{"compound": "amorphous InZnO_x (In/Zn = 1/3)", "system": "In atom (bonded to 5 O; 1.96 Å from the defect) at an O vacancy (charge +2; the missing O was bonded to 3 In and 1 Zn; nearest metals In at 2.0 Å, Zn at 2.3 Å, In at 2.4 Å, In at 2.7 Å and In at 3.5 Å)", "method": "LAK on r2SCAN geometries", "remark": "such values missed their lab check, which had only other elements; a learned potential made the glass; includes a lasting rearrangement of the glass", "¹¹⁵In nuclear quadrupole coupling constant (C_Q) [MHz]": 254}
{"compound": "a-InGaZnO₄ at a low density of 5.53 g/cm³", "system": "In atom (with a share of the trapped electrons; neighbours O at 2.08, 2.26, 2.28, 2.37 and 2.38 Å; nearest metal Ga at 2.72 Å; 1.91 Å from the defect) at an O vacancy (charge 0; the missing O was bonded to 2 In and 2 Ga; nearest metals Ga at 1.8 Å, In at 1.9 Å, Ga at 2.4 Å, In at 2.6 Å and Ga at 3.4 Å)", "method": "LAK on r2SCAN geometries", "remark": "such values missed their lab check, which had only other elements; a learned potential made the glass; the sign means little, as η is near 1", "¹¹⁵In nuclear quadrupole coupling constant (C_Q) [MHz]": 186, "electric field gradient asymmetry parameter": 0.89}
{"compound": "amorphous InZnO_x (In/Zn = 2/1)", "system": "In atom (bonded to 6 O; to 4 O without the defect; 3.94 Å from the defect) at an O vacancy holding one H (charge +1; as H on metal; the missing O was bonded to 3 In; nearest metals In at 2.0 Å, In at 2.3 Å, In at 3.4 Å, In at 3.6 Å and In at 3.8 Å)", "method": "r²SCAN", "remark": "such values missed their lab check, which had only other elements; a learned potential made the glass", "¹¹⁵In nuclear quadrupole coupling constant (C_Q) [MHz]": 250, "electric field gradient asymmetry parameter": 0.20}
{"compound": "amorphous In-Ga-Zn oxide (In:Ga:Zn = 4:1:1)", "system": "In atom (bonded to 5 O and 1 H; to 6 O without the defect; 1.97 Å from the defect) at an O vacancy with one H 3.7 Å away (charge -1; as H on metal; the missing O was bonded to 4 In; the metals nearest to the vacant site are Ga at 1.7 Å, In at 1.7 Å, In at 1.8 Å, In at 3.2 Å and Zn at 3.6 Å)", "method": "HSE06 on r2SCAN geometries", "remark": "such values missed their lab check, which had only other elements; a learned potential made the glass; it may ionize in a larger cell; metals trap two of the electrons, and in HSE06 such forms are almost never as stable as charge +1", "¹¹⁵In nuclear quadrupole coupling constant (C_Q) [MHz]": -196}
{"compound": "amorphous In-Zn oxide (In:Zn = 5:1)", "system": "In atom (neighbours O at 2.01, 2.07, 2.08 and 2.13 Å; nearest metal In at 3.42 Å; 2.41 Å from the defect) at an O vacancy (charge +2; the missing O was bonded to 4 In; nearest metals In at 2.4 Å, In at 2.4 Å, In at 2.6 Å, In at 2.7 Å and In at 3.6 Å)", "method": "LAK on r2SCAN geometries", "remark": "such values missed their lab check, which had only other elements; a learned potential made the glass", "¹¹⁵In nuclear quadrupole coupling constant (C_Q) [MHz]": -254, "electric field gradient asymmetry parameter": 0.81}
{"compound": "amorphous InGaO_x (In/Ga = 1/1)", "system": "In atom (bonded to 5 O; to 6 O without the defect; 1.96 Å from the defect) at an O vacancy (charge +2; the missing O was bonded to 3 In and 1 Ga; nearest metals In at 2.0 Å, In at 2.1 Å, Ga at 2.3 Å, In at 2.5 Å and Ga at 3.3 Å)", "method": "r²SCAN", "remark": "such values missed their lab check, which had only other elements; a learned potential made the glass", "¹¹⁵In nuclear quadrupole coupling constant (C_Q) [MHz]": 305, "electric field gradient asymmetry parameter": 0.73}
{"compound": "amorphous InGaO_x (In/Ga = 3/1)", "system": "In atom (bonded to 6 O at 2.10 to 2.33 Å), quenched structure 7, no defects", "method": "LAK on r2SCAN geometries", "remark": "such values missed their lab check, which had only other elements; a learned potential made the glass", "¹¹⁵In nuclear quadrupole coupling constant (C_Q) [MHz]": 230}
{"compound": "amorphous In-Ga oxide (In:Ga = 2:1)", "system": "In atom (neighbours O at 2.05, 2.11, 2.18, 2.20, 2.26 and 2.58 Å; nearest metal Ga at 3.11 Å; 2.55 Å from the defect) at interstitial H (charge +1; as a hydroxyl; nearest metals In at 2.5 Å, In at 2.6 Å, Ga at 2.6 Å, In at 3.0 Å and In at 3.3 Å)", "method": "r²SCAN", "remark": "such values missed their lab check, which had only other elements; a learned potential made the glass", "¹¹⁵In nuclear quadrupole coupling constant (C_Q) [MHz]": 126, "electric field gradient asymmetry parameter": 0.58}